Calculated properties

the reaction CoCp(CO)2* → CoCp(CO)* + CO* on Si-terminated CoSi2(111) precovered with 2.7 N(CH3)2 per nm² (1.49 nm² cell) was studied in rev-vdW-DF2, where its transition-state Co–C bond length for the bond being broken equals 2.91 Å, its absolute value of the transition-state imaginary frequency, frozen slab equals 61 1/cm, its net Bader charge of the adsorbate at the transition state equals -0.61 e and its ZPE difference between transition state and initial state equals -0.03 eV.